| Crystal | Space group | System | Method | Remark | Isotropic hyperfine coupling constant of ¹⁷⁷Hf [MHz] | Axial part (A∥ − A_iso)/2 of the ¹⁷⁷Hf hyperfine tensor [MHz] |
|---|---|---|---|---|---|---|
| m-hafnium(IV) oxide | - | tellurium-for-oxygen substitution (Te_O), charge -1, spin 1/2, on the O site with 3 Hf at a mean 2.08 Å, about C1 symmetry, nucleus: Hf with 7 O at 2.05 to 2.28 Å, 5.45 Å from the atom with the most spin | DD-PBE0 on HSE06 geometries | hardly checked against measurements for such a metal; the orbital term is left out, and may be large; the isotropic part lacks core polarization | 8.98 | -0.25 |
| hafnium zirconate (HfZrO4) | Pc | aluminum–titanium complex (Al_Hf–Ti_Hf), polar orthorhombic phase, Hf and Zr in alternate (001) planes, charge 0, spin 1/2, about C1 symmetry, nucleus: Hf with 7 O at 2.05 to 2.30 Å, 3.61 Å from the atom with the most spin | PBEsol on HSE06 geometries | a lower, rearranged state exists; the isotropic part lacks core polarization | -8.98 | 0.42 |